Computed values

MoSTe (space group R3m), +2.4% biaxial strain in the (0001) plane, other dimensions held / HSEsol / theoretical smallest direct gap: 1.741 eV
HGaO2 (space group Pnma), on the lattice of HScO2 / DFT (r2SCAN) / theoretical smallest direct gap: 2.491 eV [expt.: HGaO2 (α, orthorhombic, Pnma): optical gap = 5.27 eV (direct allowed, sol-gel film on quartz annealed at 300 C, UV-VIS absorption)]
Ba3BPO7 (space group P63mc) / HSE06@PBE / theoretical smallest direct gap: 5.112 eV
Ruddlesden–Popper Li2La2Ti3O10, +2% biaxial strain in the (110) plane / DFT-PBEsol / theoretical smallest direct gap: 2.117 eV [expt.: unstrained Li2La2Ti3O10 (I4/mmm): band gap = 3.64 eV (powder)]
Ba2LaNbO6 (space group C2/m) / DFT-PBE / theoretical smallest direct gap: 3.104 eV
Ga2AlP3 (space group P3m1), +1% uniaxial strain along [0001] / GW (G₀W₀@PBE) / theoretical smallest direct gap: 2.707 eV
ordered W0.5Mo0.5O3 (space group P4mm) / SCAN / theoretical smallest direct gap: 0.444 eV
SnGe4SiN8 (space group C2/m) / rev-vdW-DF2 / theoretical smallest direct gap: 1.103 eV
zinc-blende Si0.5Ge0.5 / hybrid DFT (HSE06) / theoretical smallest direct gap: 2.655 eV
In2Ga2S3Se (space group P3m1), +1% biaxial strain in the (0001) plane / PBE+D3(BJ) / theoretical smallest direct gap: 0.675 eV
HfGe3O8 (space group Immm) / DFT-PBE / theoretical smallest direct gap: 1.357 eV
InNbO2S2 (space group P21) / DFT (LDA) / theoretical smallest direct gap: 1.703 eV